Calculated properties

LDA run on MnNi5AlGa (Fmm2) finished: calculated energy gap = 0.00 eV
PBE0 run on Ba2LaRuO6 (R-3), tungsten on the barium site, site fraction 1/8 (remark: not the ground state) finished: calculated widest band gap in the vicinity of the Fermi level = 2.473 eV, calculated E_gap (HOMO-LUMO) = 2.473 eV, net spin magnetic moment per cell = 8 Bohr magnetons, largest atomic spin magnetic moment = 1.563 Bohr magnetons
SevenNet-l3i5 (machine-learned potential) run on V2Pd9Bi (P4/mmm), neutral bismuth on the palladium site (site 4 of 4), relative to the pure elements, supercell of 24 atoms finished: formation energy E_f = 0.82 eV
r2SCAN run on Y2ScTe2 (P4/mbm), (100) slab, film 12.0 angstroms in thickness finished: ⟨d_NN⟩ = 3.025 angstrom, slab thickness between the outermost nuclei = 10.58 angstrom, separation of the closest pair of atoms = 2.944 angstrom
r2SCAN run on In2Al5P3Sb4 (Cm), neutral antimony-site vacancy (site 2 of 4), 42-atom simulation cell finished: calculated E_gap (HOMO-LUMO) = 0.000 eV
SOGGA run on L21 Co2FeSi, cadmium on the iron site, site fraction 1/8 finished: density of states N(E) averaged over approximately E_F ± 0.4 eV = 0.942 states/eV per atom, DOS spin polarization near E_F = -59.23 %, net spin magnetic moment per cell = 38.67 Bohr magnetons, largest atomic spin magnetic moment = 2.767 Bohr magnetons
mBEEF run on V-phase Sc2AlSi2, neutral interstitial boron, relative to the pure elements, supercell of 30 atoms (remark: doubtful: it includes the strain energy of another functional's geometry) finished: formation energy E_f = 1.07 eV
rev-vdW-DF2 run on In2Ga4PAs5 (Cm), neutral indium-site vacancy (next to 2 As and 2 P), relative to the pure elements, supercell of 36 atoms (remark: doubtful: it includes the strain energy of another functional's geometry) finished: formation energy E_f = 3.07 eV